Simulation summary

Within PBE0, the O-C pair (O_i–C_Si) in alpha-quartz silicon(IV) oxide (#154) (remark: C_Si–O_i(-2) is lower with its parts further apart) is found to have a transition level above valence band (0/-2) of 5.20 eV. Within DD-RSH-CAM, a Si monovacancy (V_Si) in orthorhombic barium silicide (4c lattice site at (0.41, 0.25, 0.59) in reduced coordinates) is found to have a transition level above valence band (+2/+1) of 0.31 eV, a transition level below conduction band (+2/+1) of 0.98 eV, a transition level above valence band (+1/0) of 0.58 eV and a transition level below conduction band (+1/0) of 0.71 eV. Within r2SCAN with HSE06 band edges, interstitial H in Ra2B5O9I (Pnn2) is found to have a transition level above valence band (+1/-1) of 3.14 eV and a transition level below conduction band (+1/-1) of 2.21 eV. Cl on O's site in Ba4Ta2O9 (P63/m) (site 12i at 0.11 0.36 0.61) was studied in DD-RSH-CAM (remark: further charges may be stable), where its transition level above valence band (+1/0) equals 5.43 eV, its transition level below conduction band (+1/0) equals 1.70 eV, its transition level above valence band (0/-1) equals 6.10 eV and its transition level below conduction band (0/-1) equals 1.03 eV. Li on Mg's site in Mg3As2 (Ia-3) was studied in r2SCAN with HSE06 band edges (remark: further charges may be stable), where its transition level above valence band (0/-1) equals 0.23 eV and its transition level below conduction band (0/-1) equals 1.82 eV. N on S's site in BaZnSnS4 (Fdd2) (site 16b at 0.03 0.38 0.63) was studied in DD-RSH-CAM, where its transition level above valence band (+3/+2) equals 0.03 eV, its transition level below conduction band (+3/+2) equals 4.14 eV, its transition level above valence band (+2/0) equals 1.16 eV, its transition level below conduction band (+2/0) equals 3.01 eV, its transition level above valence band (0/-1) equals 1.86 eV and its transition level below conduction band (0/-1) equals 2.31 eV. Substitutional Ba on the Rb site (Ba_Rb) in hexagonal ThRb2F6 (#189) was studied in r2SCAN with HSE06 band edges (remark: further charges may be stable), where its transition level above valence band (+1/0) equals 7.01 eV and its transition level below conduction band (+1/0) equals 1.71 eV. Within hybrid DFT (HSE06), substitutional Mg on the In site (Mg_In) in triclinic In3AsSe6 (#2) (atomic position 2i: 0.35, 0.64, 0.64) (remark: further charges may be stable) is found to have a transition level above valence band (+1/-1) of 0.16 eV and a transition level below conduction band (+1/-1) of 1.25 eV. Within hybrid DFT (HSE06), substitutional Sn on the As site (Sn_As) in skutterudite cobalt triarsenide is found to have a transition level above valence band (0/-1) of 0.00 eV and a transition level below conduction band (0/-1) of 0.61 eV. Within r2SCAN with HSE06 band edges, substitutional Sn on the Sb site (Sn_Sb) in alpha-sodium metathioantimonite (remark: further charges may be stable) is found to have a transition level above valence band (0/-1) of 0.48 eV and a transition level below conduction band (0/-1) of 1.09 eV. A Bi monovacancy (V_Bi) in mullite-type Al4Bi2O9 was studied in hybrid DFT (HSE06) (remark: further charges may be stable), where its transition level above valence band (+1/-2) equals 1.35 eV, its transition level below conduction band (+1/-2) equals 2.75 eV, its transition level above valence band (-2/-3) equals 1.53 eV and its transition level below conduction band (-2/-3) equals 2.57 eV. H at an interstitial site (H_i) in cubic Al3InP4 (#215) was studied in hybrid DFT (HSE06), where its transition level above valence band (+1/-1) equals 1.41 eV and its transition level below conduction band (+1/-1) equals 1.00 eV. Substitutional Tl on the Pb site (Tl_Pb) in monoclinic Ti3Pb2O8 (#12) was studied in hybrid DFT (HSE06), where its transition level above valence band (+1/-1) equals 0.91 eV and its transition level below conduction band (+1/-1) equals 1.91 eV. Substitutional F on the S site (F_S) in rhombohedral GaCdPS (#160) was studied in hybrid DFT (HSE06), where its transition level above valence band (+1/-1) equals 1.64 eV and its transition level below conduction band (+1/-1) equals 0.49 eV. Cl on O's site in LaSb5O12 (R-3m) (site 18h at 0.13 0.87 0.72) was studied in r2SCAN with HSE06 band edges, where its transition level above valence band (+1/-1) equals 3.45 eV and its transition level below conduction band (+1/-1) equals 1.25 eV. Within DD-RSH-CAM, Sr on Ag's site in AgCuZnSnSe4 (I-4) is found to have a transition level above valence band (+1/0) of 1.06 eV and a transition level below conduction band (+1/0) of 0.00 eV.